Calculated properties

- CuLaSrSe<sub>2</sub>S (Cmcm, No. 63): r²SCAN and r²SCAN+rVV10 electronic dielectric constant 6.60, ε<sub>ion</sub> 7.56, optical index n 2.57, birefringence δ 0.149, sub-gap reflectivity R 0.193, α<sub>e</sub> 23.1 Å³ per formula unit
- Ca2PtO4 (Pbam): HSE06 electronic dielectric constant 4.47, optical index n 2.11, birefringence δ 0.375, sub-gap reflectivity R 0.128, α<sub>e</sub> 11.2 Å³ per formula unit
- ZnGaAlSe<sub>4</sub> (zinc gallium aluminum selenide) (I-4, No. 82): r2SCAN electronic dielectric constant 6.22, ε<sub>ion</sub> 2.89, optical index n 2.49, birefringence δ 0.006, sub-gap reflectivity R 0.183, α<sub>e</sub> 25.7 Å³ per formula unit
- strontium scandate (Fd-3m, No. 227): r2SCAN electronic dielectric constant 3.83, ε<sub>ion</sub> 15.6, optical index n 1.96, birefringence δ 0.000, sub-gap reflectivity R 0.105, α<sub>e</sub> 11.5 Å³ per formula unit
- AgIrF<sub>7</sub> (silver iridium fluoride) (Pnma, No. 62): HSE06 electronic dielectric constant 3.18, optical index n 1.78, birefringence δ 0.338, sub-gap reflectivity R 0.079, α<sub>e</sub> 14.6 Å³ per formula unit
- Cu<sub>3</sub>TeS<sub>3</sub>Cl (R3m, No. 160): r2SCAN electronic dielectric constant 8.84, ε<sub>ion</sub> 2.61, optical index n 2.97, birefringence δ 0.444, sub-gap reflectivity R 0.247, α<sub>e</sub> 27.6 Å³ per formula unit
- Sr<sub>2</sub>BN<sub>2</sub>Br (R-3m, No. 166): r2SCAN electronic dielectric constant 3.37, ε<sub>ion</sub> 3.98, optical index n 1.83, birefringence δ 0.080, sub-gap reflectivity R 0.087, α<sub>e</sub> 13.7 Å³ per formula unit
- AlGaZnTe<sub>2</sub>Se<sub>2</sub> (P1, No. 1): HSE06 electronic dielectric constant 6.96, optical index n 2.64, birefringence δ 0.079, sub-gap reflectivity R 0.203, α<sub>e</sub> 30.0 Å³ per formula unit